Calculated properties

Pb2SeTe (P4/mmm) (under uniaxial strain of +1.5% in the [110] direction) was studied in DFT (PBE) (remark: doubtful: the gap is so narrow that the bands may be inverted), where its hole eff. mass (directional harmonic avg.) equals 0.121 m_e.

Mo2S3Te (Imm2) (+1.6% uniaxial strain along [100]) was studied in DFT (LDA), where its hole eff. mass (directional harmonic avg.) equals 1.735 m_e.

GeSi7 (Amm2) ((100) in-plane biaxial strain of -1%) was studied in DFT (LDA), where its hole eff. mass (directional harmonic avg.) equals 0.219 m_e, its elastic strain energy equals 2.568 meV per atom and its average in-plane stress (tensile positive) equals -2.127 GPa.

LiAgTa2O6 (lithium silver tantalum oxide) (R3) was studied in WC (remark: doubtful), where its hole eff. mass (directional harmonic avg.) equals 1.844 m_e.

Within DFT (r2SCAN), Na3V6N11 (sodium vanadium nitride) (P4bm) is found to have a hole eff. mass (directional harmonic avg.) of 1.677 m_e.

A sheet of GeCrTe3 (+3.6% biaxial strain in its plane) was studied in DFT (LDA), where its hole eff. mass (directional harmonic avg.) equals 0.350 m_e and its highest spin magnetic moment among all atomic sites equals 2.885 μ_B.

scandium oxysulfide (P63/mmc) (under uniaxial strain of +1.5% in the [1-100] direction) was studied in DFT (PBEsol), where its hole eff. mass (directional harmonic avg.) equals 0.804 m_e, its elastic strain energy equals 1.458 meV per atom and its axial stress under uniaxial loading (tensile positive) equals 2.502 GPa.

Within DFT (PBEsol), Tl6SiGeF14 (Cmmm) (+1.2% biaxial strain in the (100) plane) (remark: doubtful) is found to have a hole eff. mass (directional harmonic avg.) of 1.167 m_e.

yttrium niobate (P-4m2) was studied in DFT (PBE) (remark: doubtful), where its hole eff. mass (directional harmonic avg.) equals 1.391 m_e.

PbMg4SeTe4 (R3m) was studied in DFT (r2SCAN) (remark: doubtful), where its hole eff. mass (directional harmonic avg.) equals 1.216 m_e.

Within DFT (PBE), RbKLa2S4 (rubidium potassium lanthanum sulfide) (C2/m) is found to have a hole eff. mass (directional harmonic avg.) of 0.805 m_e.

Within LAK, Ba4PdO6 (barium palladium oxide) (R-3c) ((10-10) in-plane biaxial strain of +0.8%) is found to have a hole eff. mass (directional harmonic avg.) of 1.494 m_e, an elastic strain energy of 0.872 meV per atom and an average in-plane stress (tensile positive) of 1.164 GPa.